First-principles data

Mo(110) with half a monolayer of O adsorbed at three-fold hollows in a (2×1) pattern, surface Mo atom (bonded to O and 10 Mo, and to C and O of the adsorbate; 1.1 Å below the adsorbate-free surface's top heavy atom; one of 3 alike) beside intact adsorbed tricarbonyl(1,3-cyclohexadiene)ruthenium, coverage 0.89 per nm² by RPBE ΔSCF on r²SCAN+rVV10 geometries (remark: its lab check passed, but had no case like this; a bond of the surface opens) → BE(Mo 3d5/2) relative to the Fermi edge with single-line experimental calibration 228.11 eV, Mo 3d5/2 binding energy shift relative to the substrate peak 0.22 eV
silicon dioxide (SiO2) (P41212), α-cristobalite structure, in tension along [001], other stresses relaxed by r2SCAN meta-GGA (remark: past the peak, where the crystal may have given way; past the first instability in r2SCAN) → interatomic distance of the most elongated Si-O neighbor pair at 52.5% strain in tension 1.841 Å
copper dialuminide (CuAl2) (I4/mcm), F_i-V_Cu, in a hole beside the vacant site by DFT (PBEsol) (remark: not checked against measurements) → formation energy relative to that of another arrangement of the same pair -0.09 eV, defect formation energy relative to the lowest-energy F site at the Cu-rich limit where a native defect becomes spontaneous 1.41 eV, defect formation energy relative to the lowest-energy F site at the Al-rich limit where a native defect becomes spontaneous 0.52 eV, formation energy above that of the most favorable F site, for chemical potentials at the middle of their allowed range 0.97 eV
GeH4 + Al(C2H5)3 → GeH3CH2CH3 + AlH(C2H5)2 (gas-phase ligand exchange) by ωB97M-V//ωB97X-D3(BJ) (remark: not checked against measurements) → singlet TS enthalpy relative to isolated reactants (T = 298 K) 104.5 kJ/mol